Calculations on a trigonal ordered Cd0.5Hg0.5S(11-20) slab [P3m1, trigonal] (4.1 Å thick film) with r2SCAN meta-GGA (remark: doubtful: it includes the strain energy of another functional's geometry) yield a surface energy of 0.29 J/m².
With DD-r²SCANH, we obtain for Y_La in trigonal LaH2I [P-3m1, trigonal] (with 25% yttrium) a calculated widest gap near the Fermi level of 3.180 eV and a calculated gap between filled and empty levels of 3.180 eV.
Calculations on Ag_Zn (site 1 of 2) in monoclinic Mg3Cd2Zn2O7 [Cm, monoclinic] (sublattice concentration 1/6) with DFT (PBEsol) yield a net spin moment of the cell of 1 μB and a largest spin moment on one atom of 0.287 μB.
With DFT (PBEsol), we obtain for Cl_O (4-fold site) in orthorhombic RhPt2ZnO6 [Cmmm, orthorhombic] (sublattice concentration 1/18) a density of states within about 0.4 eV of the Fermi level of 0.288 states/eV per atom, a net spin moment of the cell of 0.000 μB and a largest spin moment on one atom of 0.000 μB.
With DFT (PBEsol), we obtain for monoclinic PdAgO2 [C2/m, monoclinic] a volume of 13.4 Å³ per atom.
With MACE-MPA-0 (machine-learned potential), we obtain for hexagonal PtAuAg2 [P-6m2, hexagonal] a bulk modulus of 131 GPa.
Calculations on Pt_Au (14-fold site) in tetragonal CaY2Au3 [P4/mmm, tetragonal] (sublattice concentration 1/12) with DFT (PBEsol) yield a density of states within about 0.4 eV of the Fermi level of 0.592 states/eV per atom.
Calculations on neutral V_N (site 1 of 2) in monoclinic B5N2PAs2 [Cm, monoclinic] (30-atom supercell) with DFT-LDA yield a net spin moment of the cell of 0.971 μB and a largest spin moment on one atom of 0.088 μB.
With DFT (PBEsol), we obtain for the (001) surface of Ca2Ir2GaAl [C2/c] (4.2 Å film) a work function of 3.03 eV.
With r2SCAN meta-GGA, we obtain for CuGa3P2Se2 [P-4m2] a lattice constant a of 3.885 Å and a lattice constant c of 11.14 Å.
With PET-OMAD-S (machine-learned potential), we obtain for rhombohedral K2SrCr2O8 [R-3m, rhombohedral] a shear modulus (Hill average) of 19.05 GPa, a Young's modulus (Hill average) of 49.53 GPa, an elastic constant C11 of 63.48 GPa, an elastic constant C12 of 28.89 GPa, an elastic constant C13 of 26.40 GPa and an elastic constant C33 of 82.48 GPa.
With TASK, we obtain for a monoclinic Al6PAs5(100) slab [C2, monoclinic] (17.9 Å thick film) an ionization potential of 5.81 eV.
Calculations on Ga_Sn (site 2 of 4) in triclinic Sn4GeSi7 [P1, triclinic] (sublattice concentration 1/12) with r2SCAN meta-GGA yield a density of states within about 0.4 eV of the Fermi level of 0.061 states/eV per atom.
Calculations on Mg_V in body-centered cubic V (sublattice concentration 1/32) with HSEsol yield a density of states within about 0.4 eV of the Fermi level of 1.114 states/eV per atom.
With HISS, we obtain for an orthorhombic TlTaSe3(001) slab [Pnma, orthorhombic] (7.4 Å thick film) an electron affinity of 4.56 eV.
With HISS, we obtain for a hexagonal HfAuZn4(11-20) slab [P6/mmm, hexagonal] (8.6 Å thick film) (remark: doubtful: it includes the strain energy of another functional's geometry) a surface energy of 1.36 J/m².
With r²SCAN+rVV10, we obtain for a neutral Ti vacancy (site 1 of 6) in Ti6Cr2C3N5 [P1] (32-atom cell, from the pure elements) (remark: doubtful: it includes the strain energy of another functional's geometry) a formation energy of 5.82 eV.
With HSE06 hybrid DFT, we obtain for the (110) surface of MgHf2Zr [P4mm] (4.4 Å film) a density of states within about 0.2 eV of the Fermi level of 0.781 states/eV per atom.
Calculations on a monoclinic CoPdNi(100) slab [C2/m, monoclinic] (21.3 Å thick film) with HISS yield a calculated band gap of 0.00 eV.
With DFT (PBEsol), we obtain for Sn_In in tetragonal AgInGeS4 [I-4, tetragonal] (sublattice concentration 1/5) a largest spin moment on one atom of 0.154 μB.
With PET-OMat-S (machine-learned potential), we obtain for SrAuIn [Pnma] a formation energy of -0.67 eV per atom.
With r2SCAN meta-GGA, we obtain for W_Ca in tetragonal CaMgY2 [P4mm, tetragonal] (sublattice concentration 1/8) a substitution energy of 2.96 eV.
With HSE06 hybrid DFT, we obtain for a tetragonal Zr4CoPd(101) slab [P4/mcc, tetragonal] (6.2 Å thick film) a work function of 3.53 eV.
Calculations on a neutral Al interstitial in Ga4Al3As7 [R3] (42-atom cell) with r2SCAN meta-GGA yield a largest shift of a host atom of 0.288 Å.
Calculations on an orthorhombic Pd4Au(001) slab [Immm, orthorhombic] (20.8 Å thick film) with HSE06 hybrid DFT yield a work function of 5.07 eV.
With B3PW91, we obtain for Rb_Cs in orthorhombic CsBF4 [Pnma, orthorhombic] (sublattice concentration 1/4) a calculated widest gap near the Fermi level of 10.51 eV and a calculated gap between filled and empty levels of 10.51 eV.
Calculations on a monoclinic Ge3SSeTe(010) slab [Cm, monoclinic] (4.0 Å thick film) with r²SCAN+rVV10 yield an electron affinity of 3.92 eV.
With DFT (PBEsol), we obtain for Ag6ZnSn2 [Immm] (remark: without LO-TO splitting) a highest zone-center phonon frequency of 186 cm⁻¹.
With r²SCANh, we obtain for Zn_Al (site 2 of 2) in rhombohedral Ga3Al4N7 [R-3m, rhombohedral] (with 6.25% zinc) a calculated widest gap near the Fermi level of 3.087 eV, a net spin moment of the cell of 1 μB and a largest spin moment on one atom of 0.154 μB.
Calculations on B_C (next to 3 Mo and 1 Ta) in trigonal TaMoSiC3 [P3m1, trigonal] (sublattice concentration 1/12) with r²SCAN+SOC (remark: doubtful: the average over energy may be far from the value at the Fermi level itself, and can even change the other way) yield a density of states within about 0.4 eV of the Fermi level of 0.412 states/eV per atom.
With HSE06 hybrid DFT, we obtain for Pb_In in monoclinic RbInAs [C2/m, monoclinic] (sublattice concentration 1/12) a calculated widest gap near the Fermi level of 0.393 eV and a calculated gap between filled and empty levels of 0.000 eV.
With DFT (PBEsol), we obtain for a tetragonal U2Ni2Sn(100) slab [P4/mbm, tetragonal] (10.0 Å thick film) a density of states within about 0.2 eV of the Fermi level of 1.826 states/eV per atom, a spin polarisation near the Fermi level of 44.86 % and a largest spin moment on one atom of 1.179 μB.